formula & space group & system & theory & remark & average DOS within approximately ±0.4 eV of the Fermi level [states/eV per atom] \\
\hline
orthorhombic RuPt$_4$NiGe$_4$ & #38 & neutral Ge monovacancy (V$_{Ge}$) (next to 2 Ni, 4 Pt and 2 Ru), 30 atoms per supercell & HSE06 & - & 0.310 \\
tetragonal MoRu$_4$Al$_3$ & #139 & neutral Mo monovacancy (V$_{Mo}$), 32 atoms per supercell & HISS & doubtful & 0.390 \\